DFT results

Al6 Tc1 Ti1 (#123) / r2SCAN meta-GGA / formation energy from the elements -0.4 eV per atom
I4 K2 Pt1 (#123) / r2SCAN meta-GGA / formation energy from the elements -1.0 eV per atom
I2 Na1 Rb1 (#166) / r2SCAN+rVV10 / formation energy from the elements -1.6 eV per atom
Na2Ge3P3 (C2/m) / r2SCAN meta-GGA / formation energy from the elements -0.3 eV per atom
Se2 Ta1 Tl1 (#194) / DFT (PBEsol) / formation energy from the elements -0.7 eV per atom
As2 Ba1 Pd2 (#123) / r2SCAN meta-GGA / formation energy from the elements -0.8 eV per atom
Li2BaCdAs2 (P3m1) / r2SCAN meta-GGA / formation energy from the elements -0.9 eV per atom
Li2 Pt5 Sc2 Zr2 (#139) / r2SCAN meta-GGA / formation energy from the elements -1.0 eV per atom
HfTe (P4/nmm) / r2SCAN+D4 / formation energy from the elements -0.8 eV per atom
Bi1 Tl1 (#225) / r2SCAN meta-GGA / formation energy from the elements 0.2 eV per atom
Br1 Lu1 O1 (#59) / r2SCAN+D4 / formation energy from the elements -3.1 eV per atom
O3 Sn1 Zn1 (#160) / HSE06 hybrid DFT / formation energy from the elements -1.4 eV per atom
CaBiI (P4/nmm) / rev-vdW-DF2 / formation energy from the elements -1.1 eV per atom
K2 O1 (#164) / r2SCAN+rVV10 / formation energy from the elements -1.1 eV per atom [expt.: K2 O1 (cubic, Fm-3m): formation enthalpy -363 kJ/mol]
Cu1 Te6 Th2 (#6) / r2SCAN+rVV10 / formation energy from the elements -1.0 eV per atom
Cu4 Li1 Zr1 (#216) / r2SCAN meta-GGA / formation energy from the elements -0.1 eV per atom